Simulation summary

Formula & Space group & Case & Method & Result \\
\hline
Pt6B & C2/c & (001) surface & the study of adsorption in the RPA (on RPBE's orbitals and structures) & energy of on-top CO relative to the most favourable alternative site in the random-phase approximation -0.12 eV; random-phase approximation (RPA) energy of atop-bound H minus that at its lowest-energy alternative site 0.00 eV \\
InNi$_{2}$La & Pmma & (001) surface & the study of adsorption in the RPA (on RPBE's orbitals and structures) & energy of on-top CO relative to the most favourable alternative site in the random-phase approximation 0.00 eV \\